Computed values

| compound | symmetry | method | result |
|---|---|---|---|
| K4Ge2Os2O11 | R-3m | DFT-r2SCAN | largest atomic magnetic moment 1.01 μB; magnetization 0.00 T; E(lowest non-FM order) − E(FM) -243 meV per magnetic atom |
| RbAuBr3 | No. 12 | DFT-r2SCAN | density ρ 5.08 g/cm³; E_hull (compound itself excluded from the hull) -9 meV atom⁻¹; atomization energy per atom 2.62 eV atom⁻¹ |